DFT results

| Formula | Symmetry | System | Method | Result |
|---|---|---|---|---|
| Nb2Se3 | P2_1/m, no. 11 | - | r²SCAN+SOC | N(E) within ~0.2 eV of E_F 0.453 states/eV per atom |
| Sc4AuAg2Cd | R-3m, no. 166 | - | BEEF-vdW | E_f -0.37 eV atom⁻¹ |
| Ca5Bi2O2 | P4/mmm, no. 123 | +1.2% (001) biaxial strain | GW (G₀W₀@HSE06) | calculated minimum vertical band gap 2.119 eV; median photon energy of the optical transitions 5.189 eV |
| Sr2Fe2BiPN | Cm, no. 8 | - | PET-OMat-S (machine-learned potential) | atomic volume 20.7 A^3/atom |
| BaCaMn4As4 | Pm, no. 6 | +2% (001) biaxial strain | HSE | N(E) within ~0.2 eV of E_F 0.113 states/eV per atom; largest on-site spin moment 4.210 Bohr magnetons |
| InAl3N2As2 | Cmm2, no. 35 | - | HSEsol | calculated bandgap 0.00 eV |
| Sc2O3 | C2/m, no. 12 | applied [001]–[010] shear of +1.2% | r²SCAN | m_e* 2.57 mₑ |
| Mg2Cd5S5Se2 | R3m, no. 160 | - | r²SCAN | ρ 5.422 g/cm3; mean nearest-neighbour distance 2.712 Å; unit cell dimension a 3.857 Å; cell parameter along the c axis 66.24 Å; average distance from the Cd site to its 6 nearest neighbors 2.744 Å |
| C4S6 | P2_1/c, no. 14 | - | r²SCAN+D3(BJ) | hole effective mass (harmonic mean over directions) 1.849 mₑ |
| Ga3AlSe3S | P3m1 | +1.5% biaxial strain in the (0001) plane | rev-vdW-DF2 | elastic strain energy 3.347 meV per atom; direction-averaged in-plane stress σ_ip (positive for tension) 1.599 GPa |
| InAl4N2P3 | R3m | +2% biaxial strain in the (0001) plane, other dimensions held | evGW0@r²SCAN | calculated minimum vertical band gap 0.943 eV |
| InAlAs2 | P3m1 | -2% biaxial strain in the (11-20) plane | r²SCAN | min. optical phonon freq. at Γ (imag. as negative) 53.14 1/cm |